r²SCAN predicts that CsAuHg (Imm2) has a volumetric mass density of 9.05 g/cm^3 and a cohesive energy (E<sub>coh</sub>) of 1.78 eV atom⁻¹.
GGA-PBE predicts that CrRhF<sub>6</sub> (R-3) has a formation enthalpy of -2.07 eV atom⁻¹.